{"formula": "monoclinic gallium sesquioxide", "case": "F_{O}–Li_{Ga} pair, charge 0, spin 1/2, on the Ga site with 4 O at a mean 1.84 Å and the O site with 3 Ga at a mean 1.91 Å, about C1 symmetry, nucleus: Ga with 4 O at 1.82 to 1.86 Å, 3.31 Å from the atom with the most spin", "xc": "HSE06 hybrid DFT", "remark": "the isotropic part lacks core polarization", "⁶⁹Ga A-tensor eigenvalue of least magnitude [MHz]": -13.9, "gallium-69 hyperfine parameter along the principal axis of second-strongest coupling [MHz]": -15.2, "⁶⁹Ga A-tensor eigenvalue of largest magnitude [MHz]": -15.5}